DFT results

With LAK, we obtain for neutral V_La (3-fold site) in ordered La4As2.5P0.5 (space group I-4) (28-atom cell, chemical potentials of the pure elements) (remark: doubtful: it includes the strain energy of another functional's geometry) a formation energy of 1.24 eV. With vdW-DF, we obtain for neutral V_Mo (next to 2 S and 4 Se) in Mo3ReS6Se2 (space group Pmm2) (24-atom cell, chemical potentials of the pure elements) (remark: doubtful: it includes the strain energy of another functional's geometry) a formation energy of 4.44 eV. With PET-OMat-S (machine-learned potential), we obtain for neutral V_Te (7-fold site) in Sc7Ge2Te2 (space group Imm2) (33-atom cell, chemical potentials of the pure elements) a formation energy of 3.62 eV. Calculations on neutral V_Pt (site 1 of 4) in Nb2Pt9Au (space group P4/mmm) (24-atom cell, chemical potentials of the pure elements) with rev-vdW-DF2 (remark: doubtful: it includes the strain energy of another functional's geometry) yield a formation energy of 1.30 eV. With r2SCAN meta-GGA, we obtain for neutral V_Ba (site 1 of 2) in Ba3ZrTa2O9 (space group P4/mmm) (30-atom cell, chemical potentials of the pure elements) a formation energy of 2.26 eV. With DFT (PBEsol), we obtain for neutral V_Mg in MgZr2Mo (space group P4/mmm) (32-atom cell, chemical potentials of the pure elements) a formation energy of 1.60 eV. With HSE06 hybrid DFT, we obtain for neutral V_B (next to 1 N) in GaB2NAs2 (space group P3m1) (54-atom cell, chemical potentials of the pure elements) (remark: doubtful: it includes the strain energy of another functional's geometry) a formation energy of 2.73 eV. With r2SCAN meta-GGA, we obtain for neutral V_Pt (5-fold site) in La2RuPt3As4 (space group P-4m2) (30-atom cell, chemical potentials of the pure elements) a formation energy of 1.49 eV. Calculations on neutral Nb_Sb in Nb5Ga2Sb (space group I4/mcm) (32-atom cell, chemical potentials of the pure elements) with PET-OMat-S (machine-learned potential) yield a formation energy of 2.10 eV. Calculations on neutral V_Ca (12-fold site) in Ca5Ag (space group C2/m) (Ca-rich limit, 36-atom supercell) with r2SCAN+SOC (remark: doubtful: it includes the strain energy of another functional's geometry) yield a formation energy of 1.10 eV. Calculations on a neutral Ga vacancy (next to 2 Ga) in Sr3PdGa3 (space group P-1) (28-atom cell, from the pure elements) with r2SCAN+SOC (remark: doubtful: it includes the strain energy of another functional's geometry) yield a formation energy of 1.13 eV. Calculations on neutral V_Ga (site 4 of 5) in Ga5BAs6 (space group Cm) (72-atom cell, chemical potentials of the pure elements) with DFT (PBEsol) (remark: doubtful) yield a formation energy of 2.45 eV. Calculations on neutral V_Sr in SrAg3Ga2 (space group P6/mmm) (36-atom cell, chemical potentials of the pure elements) with PET-OMat-S (machine-learned potential) yield a formation energy of 1.78 eV. Calculations on neutral Pt_Y (6-fold site) in Y2Pt5Cu5 (space group Pmmm) (24-atom cell, chemical potentials of the pure elements) with DFT-LDA (remark: doubtful: it includes the strain energy of another functional's geometry) yield a formation energy of 4.34 eV. Calculations on neutral Mn_Mg (next to 12 Mg) in Mg14MnGa (space group P-6m2) (48-atom cell, chemical potentials of the pure elements) with r2SCAN+rVV10 (remark: doubtful: it includes the strain energy of another functional's geometry) yield a formation energy of 0.18 eV. Calculations on neutral Sc_Y (site 3 of 4) in Y4ScSe7 (space group Cm) (36-atom cell, chemical potentials of the pure elements) with DFT (PBEsol) yield a formation energy of 0.84 eV.